Simulation summary

When the (110) surface of GeSc$_4$Te$_4$ in No. 12 (3.8 Å film) is calculated with DFT (LDA), the ionisation energy is 4.9 eV.